Calculated properties

We ran r2SCAN meta-GGA on tetragonal Ca₂Ge₂Sn (space group P4/mbm, No. 127) and found that its phonon energy at 50% accumulation of the 77 K electrical resistivity is 11 meV. When orthorhombic BiIO₂Sr (space group Cmcm, No. 63) (absolute temperature 600 K) is calculated with r2SCAN meta-GGA, the third-order anharmonic force in classically sampled thermal configurations as a percent of the harmonic force is 23, the four-phonon scattering as a percentage of all scattering of heat-carrying phonons is 19 and the percentage of κ_lat carried by phonon coherences is 11. We ran r2SCAN meta-GGA on triclinic HfO₈Zr₃ (space group P1̄, No. 2) and found that its temperature derivative of the valence band maximum energy at room temperature without thermal expansion is 0.33 meV/K, its zero-point shift ΔE_VBM without lattice expansion is 268 meV and its fixed-lattice ΔE_VBM(300 K) is 320 meV. We ran r2SCAN+rVV10 on orthorhombic Ge₂SSe (space group Pmc2₁, No. 26) (absolute temperature 300 K) and found that its median vg (heat carriers, lowest-κ direction) is 1.3 km s⁻¹ and its median phonon scattering time for heat-carrying modes in the direction of poorest heat conduction is 30 ps. When mobile holes (h⁺) in monoclinic CaMgSe₄Sr₂ (space group P2/m, No. 10) is calculated with HSE06 with spin–orbit coupling, the Seebeck coefficient α for a doping density of 1e+18/cm³ at room temperature is 457 uV/K, the Seebeck coefficient α for a doping density of 1e+19/cm³ at room temperature is 270 uV/K, the Seebeck coefficient α for a doping density of 1e+20/cm³ at room temperature is 121 uV/K and the Seebeck coefficient α for a doping density of 1e+21/cm³ at room temperature is 35 uV/K. We ran r2SCAN meta-GGA on trigonal Ag₂S₆Sc₂Zr (space group P3̄1m, No. 162) (absolute temperature 300 K) and found that its median speed of heat-carrying phonons along the highest-κ direction is 1.8 km s⁻¹ and its median heat-carrier lifetime in the most thermally conductive direction is 0.87 ps. When hexagonal CuGaZr (space group P6₃/mmc, No. 194) is calculated with r2SCAN meta-GGA (remark: has imaginary modes), the most imaginary phonon frequency is -124 cm-1 and the phonon cut-off frequency ν_max is 270 cm-1. When B27-titanium monoboride (absolute temperature 300 K) is calculated with r2SCAN meta-GGA, the median heat-carrier MFP is 250 nm, the κ-weighted median phonon speed is 5.9 km s⁻¹ and the thermal-conductivity-weighted median phonon lifetime is 45 ps. We ran r2SCAN with spin–orbit coupling on holes in FeSn2(CN)6 (space group P-3) and found that its Seebeck coefficient α for a doping density of 1e+18/cm³ at 600 K is 781 uV/K, its Seebeck coefficient α for a doping density of 1e+19/cm³ at 600 K is 583 uV/K, its Seebeck coefficient α for a doping density of 1e+20/cm³ at 600 K is 386 uV/K and its Seebeck coefficient α for a doping density of 1e+21/cm³ at 600 K is 201 uV/K. We ran r2SCAN+rVV10 on triclinic Au₂F₈Sn (space group P1̄, No. 2) and found that its average self-force constant of Au is 397 N/m, its average self-force constant of Sn is 525 N/m and its average self-force constant of F is 149 N/m. We ran r2SCAN meta-GGA on double perovskite GeLa₂MgO₆ and found that its main Raman peak position is 258 cm-1, its area fraction of the most intense Raman line in per cent is 40, its differential Raman cross section per unit volume of the strongest line is 100 ×10⁻⁹ per cm per sr, its Raman efficiency summed over all modes is 250 ×10⁻⁹ per cm per sr and its average high-frequency dielectric constant ε∞ is 4.38. When LiGa (space group Fd-3m) is calculated with r2SCAN with spin–orbit coupling (remark: The undoped crystal's own electrons and holes change the coefficient by 10 μV/K or more up to 10²⁰ per cm³ at 300 K, up to 10²⁰ at 600 K and up to 10²⁰ at 900 K, and the second set's often at heavier doping and lower temperature too. Those values, of which some even have their sign reversed, hang on the overlap, and on giving electrons and holes the same relaxation time. r2SCAN can close a real gap. HSE06 gives these bands no gap), the electrical conductivity per relaxation time σ/τ of the undoped material at room temperature is 88 ×10¹⁸ per Ω m s, the electrical conductivity per relaxation time σ/τ of the undoped material at 600 K is 100 ×10¹⁸ per Ω m s and the electrical conductivity per relaxation time σ/τ of the undoped material at 900 K is 120 ×10¹⁸ per Ω m s.